| Compound | Space group | Case | Theory | Remark | Energy of substitution [eV] |
|---|---|---|---|---|---|
| C15 NbCr2 | - | sodium on the niobium site (Na_Nb), 1 out of 8 | rev-vdW-DF2 | doubtful: it includes the strain energy of another functional's geometry | 3.56 |
| PbZnSeTe | - | indium on the lead site (In_Pb) in a sheet, 1 out of 9 | r²SCAN+rVV10 | doubtful: it includes the strain energy of another functional's geometry | 0.14 |
| Cu2I3 | Cc | mercury on the copper site (Hg_Cu) (site 2 of 2), 1 out of 12 | MACE-MPA-0 (machine-learned potential) | - | -0.36 |
| Y4PtAu3 | Pmm2 | zinc on the gold site (Zn_Au) (site 1 of 3), 1 out of 12 | SG4 | doubtful: it includes the strain energy of another functional's geometry | 1.03 |
| beta-MgMoO4 | - | copper on the magnesium site (Cu_Mg) (site 1 of 2), 1 out of 4 | HSE06 | doubtful: it includes the strain energy of another functional's geometry | 4.96 |
| Ta3Nb3AsP5 | P1 | Hf substituting for Ta (next to 4 As and 2 P), 1 in 12 | PBEsol | - | -0.35 |
| Sc4GeCBi | P21/m | Cd substituting for Bi, 1 in 4 | HSE06 | - | 1.00 |
| ramsdellite-type TiO2 | - | copper on the titanium site (Cu_Ti), 1 out of 8 | HSE06 | - | 10.73 |
| hexagonal WSi2 | P6222 | Co substituting for Si, 1 in 18 | LDA | doubtful: it includes the strain energy of another functional's geometry | 0.12 |
| CaZnSbH | R-3m | germanium on the antimony site (Ge_Sb), 1 out of 8 | PBEsol | - | 0.78 |
| TiMoC | R3m | niobium on the molybdenum site (Nb_Mo) (site 2 of 2), 1 out of 8 | HSE06 | - | -0.36 |
| K4Na2AsBi | P-6m2 | selenium on the bismuth site (Se_Bi), 1 out of 4 | r2SCAN | - | -1.05 |
| Zr2MoCu | Fm-3m | W substituting for Mo, 1 in 8 | AM05 | doubtful: it includes the strain energy of another functional's geometry | 0.38 |
| YPt2Cu | I4/mmm | lutetium on the yttrium site (Lu_Y), 1 out of 8 | r2SCAN | - | -0.27 |
| TaRuRhGa | I-4m2 | zinc on the gallium site (Zn_Ga), 1 out of 8 | PET-OMat-S (machine-learned potential) | - | 0.27 |
| Mn2SnS4 | Cmmm | nitrogen on the sulfur site (N_S) (5-fold site), 1 out of 16 | PBEsol | - | 1.63 |
| RuCo3Si8 | Fmmm | nickel on the cobalt site (Ni_Co) (site 2 of 2), 1 out of 6 | TM | doubtful: it includes the strain energy of another functional's geometry | -0.05 |
| beta-BiTaO4 | - | iron on the tantalum site (Fe_Ta) (site 1 of 2), 1 out of 4 | r2SCAN | doubtful: two programs disagree under PBEsol | 7.65 |
| GaAl5P6 | P31m | Si substituting for P (site 2 of 3), 1 in 18 | r2SCAN | - | 3.05 |
| TiTaNb2Co8 | P3m1 | platinum on the cobalt site (Pt_Co) (site 4 of 4), 1 out of 24 | SevenNet-l3i5 (machine-learned potential) | - | -0.51 |
| Pb5CdSe3Te3 | Pmm2 | gold on the lead site (Au_Pb) (site 3 of 5), 1 out of 10 | PET-MAD-S 1.6 (machine-learned potential) | - | 1.44 |
| ScAuZnIn | F-43m | copper on the zinc site (Cu_Zn), 1 out of 8 | r2SCAN | - | -0.15 |
| AlB2-type MgB2 | - | cobalt on the magnesium site (Co_Mg), 1 out of 8 | LDA | doubtful: it includes the strain energy of another functional's geometry | 0.35 |
| ordered RuAs1.5P0.5 | Pm | bismuth on the phosphorus site (Bi_P), 1 out of 4 | r²SCAN+SOC | doubtful: it includes the strain energy of another functional's geometry | 1.93 |
| Cr2GaC MAX phase | P63/mmc | Na substituting for Cr, 1 in 16 | TM | doubtful: it includes the strain energy of another functional's geometry | 3.06 |
| Mn23C6 | Fm-3m | Ge substituting for C, 1 in 6 | r2SCAN | doubtful: it includes the strain energy of another functional's geometry | 1.64 |
| Sr2AlNbO6 | Fm-3m | iron on the niobium site (Fe_Nb), 1 out of 4 | HSE06 | doubtful: it includes the strain energy of another functional's geometry | 8.08 |
| Zn6SSe5 | Pmm2 | In substituting for Zn (site 3 of 4), 1 in 24 | LDA | doubtful: it includes the strain energy of another functional's geometry | 1.57 |
| NaMnBi | P4/nmm | As substituting for Bi, 1 in 8 | HSE06 | doubtful: it includes the strain energy of another functional's geometry | -0.58 |
| Pt3Pd7 | P-1 | copper on the palladium site (Cu_Pd) (site 1 of 4), 1 out of 21 | PBEsol | - | -0.23 |
| Y2Au4ZnGa3 | C222 | palladium on the gold site (Pd_Au) (site 2 of 3), 1 out of 12 | PET-OMat-S (machine-learned potential) | - | -0.50 |
| RhIn5 | Pmma | zinc on the indium site (Zn_In) (site 1 of 4), 1 out of 20 | HSE06 | - | 0.00 |